DFT results

MgHg2Zn2O5 (space group R3m) / PBEsol / ΔE_f -1.16 eV/atom
SrNiRuSiGe (space group C222_1) / r2SCAN / ΔE_f -0.60 eV/atom